Computed values

r²SCAN gives La3ScAl4O12 (Im-3m) an energy of formation of -3.6 eV/atom. r2SCAN+rVV10 gives Mg4SnTe2Se3 (Cm) (remark: doubtful: it includes the strain energy of another functional's geometry) an energy of formation of -1.0 eV/atom. GGA-PBEsol predicts that cubic CaSe₄Sn₃ (Pm-3m, cubic) has an energy of formation of -0.8 eV/atom. MACE-MPA-0 (machine-learned potential) gives orthorhombic Au₃La₃Mg₂Sn (Amm2, orthorhombic) an energy of formation of -0.8 eV/atom. r2SCAN+D3(BJ)-ATM+SOC predicts that a 2D form of monoclinic Pt₄S₅Te₃ (Pm, monoclinic) (1 layer) (remark: doubtful: it includes the strain energy of another functional's geometry) has an energy of formation of -0.4 eV/atom. GAM predicts that rhombohedral CdNi₆O₁₄Zn (R3, rhombohedral) has an energy of formation of -0.4 eV/atom. r2SCAN+rVV10 gives tetragonal BaScSn (P4/nmm, tetragonal) an energy of formation of -0.7 eV/atom. SevenNet-l3i5 (machine-learned potential) predicts that tetragonal Co₃Ge₄NiPd₄ (I-42m, tetragonal) has an energy of formation of -0.4 eV/atom. WC predicts that monoclinic CuNaPRb (P2₁/m, monoclinic) (remark: doubtful: it includes the strain energy of another functional's geometry) has an energy of formation of -0.3 eV/atom. DFT-LDA predicts that rhombohedral NaNbO₃ (R3c, rhombohedral) has an energy of formation of -2.9 eV/atom. Experiment gives NaNbO3 (rhombic, Pbcm) a formation enthalpy of -1325 kJ/mol (298 K). vdW-DF3-opt1 predicts that monoclinic Si₄Ta₃Zr₂ (P2₁/c, monoclinic) (remark: doubtful: it includes the strain energy of another functional's geometry) has an energy of formation of -0.8 eV/atom. r²SCAN predicts that cubic AlCoHfIr (F-43m, cubic) (remark: doubtful: it includes the strain energy of another functional's geometry) has an energy of formation of -0.9 eV/atom. r2SCAN+rVV10 predicts that monoclinic Ba₂O₄V (P2₁/c, monoclinic) (remark: doubtful: it includes the strain energy of another functional's geometry) has an energy of formation of -3.1 eV/atom. PBEsol+D3 predicts that monoclinic As₄GaIn₄P (Cm, monoclinic) (remark: doubtful: it includes the strain energy of another functional's geometry) has an energy of formation of -0.2 eV/atom. MACE-MPA-0 (machine-learned potential) gives tetragonal MnN (I4/m, tetragonal) an energy of formation of -0.3 eV/atom. TPSS predicts that orthorhombic Al₆AsP₅ (C222, orthorhombic) has an energy of formation of -0.6 eV/atom. HSE predicts that monoclinic Sn₂SrZn₂ (P2₁/m, monoclinic) (remark: doubtful: it includes the strain energy of another functional's geometry) has an energy of formation of -0.4 eV/atom. r2SCAN+rVV10 gives tetragonal La₂Ni₂Sn (P4/mbm, tetragonal) an energy of formation of -0.5 eV/atom. HSE predicts that YScAuAg (F-43m) (remark: doubtful: it includes the strain energy of another functional's geometry) has an energy of formation of -0.6 eV/atom. HSE06+D3(BJ) predicts that Ta2ZnBr6 (C2/m) (remark: doubtful: it includes the strain energy of another functional's geometry) has an energy of formation of -0.9 eV/atom. BEEF-vdW gives tetragonal MoPtRh (I4mm, tetragonal) (remark: doubtful: it includes the strain energy of another functional's geometry) an energy of formation of -0.2 eV/atom. GGA-PBEsol gives Nb8TaAl3Mo4 (Pm-3m) an energy of formation of -0.1 eV/atom. DFT-LDA predicts that orthorhombic Al₃La₃Si (Imm2, orthorhombic) (remark: doubtful: it includes the strain energy of another functional's geometry) has an energy of formation of -0.5 eV/atom. GGA-PBEsol gives orthorhombic Li₆SnZn₅ (Immm, orthorhombic) an energy of formation of -0.2 eV/atom. PET-OMat-S (machine-learned potential) predicts that monoclinic NPtV₃ (C2/m, monoclinic) has an energy of formation of -0.8 eV/atom. r²SCAN predicts that hexagonal PSb₂Sc₆ (P-62m, hexagonal) has an energy of formation of -1.0 eV/atom. AM05 gives orthorhombic Ba₃Br₄Mg₂S₄Sr (Amm2, orthorhombic) (remark: doubtful: it includes the strain energy of another functional's geometry) an energy of formation of -2.1 eV/atom. GGA-PBEsol predicts that MgZnSe2 (Cmmm) has an energy of formation of -0.9 eV/atom. PET-MAD-S 1.6 (machine-learned potential) predicts that rhombohedral Cl₆Cu₂LaTl (R-3, rhombohedral) has an energy of formation of -1.5 eV/atom. SevenNet-l3i5 (machine-learned potential) gives tetragonal GeK₂MgS₄ (I-42m, tetragonal) an energy of formation of -1.0 eV/atom. PET-OMAD-S (machine-learned potential) predicts that ZrTiSn (P4/nmm) has an energy of formation of -0.5 eV/atom. SOGGA gives orthorhombic Ir₅Ti₆W (Cmmm, orthorhombic) (remark: doubtful: it includes the strain energy of another functional's geometry) an energy of formation of -0.7 eV/atom.